Task: estimate the binary-encounter-Bethe (BEB) theory on G0W0 levels//ωB97X-D3(BJ) result for gaseous SiMe2I2 (name: diiododimethylsilane) (remark: not checked against measurements).
Answer: total ionization cross section at an incident electron energy of 10 eV 0.192 Å², total ionization cross section at an incident electron energy of 12 eV 1.93 Å², total ionization cross section at an incident electron energy of 15 eV 5.18 Å², total ionization cross section at an incident electron energy of 20 eV 10.4 Å², total ionization cross section at an incident electron energy of 30 eV 16.7 Å² and total ionization cross section at an incident electron energy of 50 eV 20.5 Å²

Task: estimate the PBEsol result for randomly placed Si vacancies in YSi in Cmcm (6.2 per 100 lattice sites, or 12% of the Si sites, begun with parallel moments) (remark: relaxed without spin).
Answer: average magnitude of the atomic magnetic moments 0.00 Bohr magnetons and maximum magnitude of the on-site magnetic moment 0.08 Bohr magnetons

Task: estimate the HSE06-D3(BJ)//r²SCAN+rVV10 with a CCSD(T) cluster correction result for the reaction SiH2Cl2(g) + H* → SiH2Cl* + HCl(g) (exchange with a surface group; the molecule's Si atom gives one of its own H atoms to the leaving group, and takes the surface's) at a surface Si atom on H-capped 4H-SiC(11-20) (computational cell spanning 1.07 nm^2) (remark: not checked against measurements).
Answer: reactant adsorption energy (negative if bound) -0.39 eV, reaction energy from separated reactants to separated products 0.80 eV, energy of the adsorbed products relative to the separated reactants, prior to desorption 0.55 eV and desorption energy E_des of the gaseous product 0.25 eV

Task: estimate the DD-r²SCAN result for the vacancy-Mg pair (v_{Zn}–Mg_{Zn}) in IGZO in P2/m, #10 (ordered cations, spin moment of 1 μB in the +1 charge state and 0 μB in the 0 charge state) (remark: one charge is never the lowest (negative U); from an extrapolated curve; such barriers missed their lab check, and real ones can be far lower).
Answer: E_b,p (classical, CC diagram, q = 0 before capture) 0.05 eV

Q: What does HSE06 on r²SCAN geometries give for an H on metal at an O vacancy holding two H (charge 0) in amorphous indium gallium zinc oxide with an atomic ratio of In:Ga:Zn = 1:1:4 (remark: such values missed their lab check, which had only other elements; a learned potential made the glass; some sites include a lasting rearrangement of the glass)?
A: The unsigned quadrupolar coupling C_Q of the ²H nucleus, average of 12 sites is 0.062 MHz, the min. absolute ²H QCC (C_Q, 12 sites) is 0.046 MHz, the ²H C_Q magnitude (max. of 12 sites) is 0.092 MHz and the 1σ width of the distribution of ²H quadrupolar coupling (C_Q) magnitudes over 12 sites is 0.013 MHz.

Q: What does LAK on r²SCAN+rVV10 geometries give for 2H-WS2 (P63/mmc) with I on 6.25% of the S sites (2.3×10²¹ cm⁻³) (bulk layered crystal, periodic array of neutral dopants, at the undoped r2SCAN+rVV10 lattice, no spin-orbit coupling) (remark: the same calculation in HSE06 missed its lab check)?
A: The calculated change in E_g with doping (host-like valence edge to host-like conduction edge) is -0.242 eV.

Task: estimate the DLPNO-CCSD(T)/CBS//B3LYP-D4 plus ωB97M-V/SMD solvation result for the wet-etch step in which HF in water breaks the Si-O bond of the SiO2 cluster model Si(OH)2F-OSiH3 (2 additional explicit water molecules, 1 M etchant, associative mechanism) (remark: this method missed its lab check).
Answer: free energy of the pre-reaction complex with respect to the isolated reactants at 25 °C 22.2 kJ/mol, relative Gibbs free energy of TS1 (Si-F bond forming and 2 H transfers, 25 °C, separated reactants set to zero) 58.1 kJ/mol, G(first intermediate, adduct) − G(separated reactants) at 25 °C 40.1 kJ/mol, Gibbs energy ΔG of transition state 2 (transfer of hydrogen) relative to the infinitely separated reactants at 25 °C 44.5 kJ/mol, second-intermediate free energy referenced to the free reactants (adduct, 25 °C) 41.2 kJ/mol and ΔG‡ for Si-O bond cleavage via TS3 measured from the separated reactants at 25 °C 40.4 kJ/mol

Task: estimate the r²SCAN result for a germanium monovacancy near the interface of GeO2 with the (001) face of germanium (7.9 Å into Ge from interface 1, 4-fold Ge-coordinated site) (remark: one site in one model; one charge is only metastable; not converged with the cell's size; the same calculation in HSE06 missed its lab check).
Answer: thermodynamic transition level ε(+1/0) relative to the Ge valence band maximum -0.45 eV, thermodynamic transition level ε(0/-1) relative to the Ge valence band maximum -0.13 eV and thermodynamic transition level ε(-2/-3) relative to the Ge valence band maximum 0.51 eV